When Ta2Si [I4/mmm] is calculated with r2SCAN, the volume is 16.4 Å³/atom.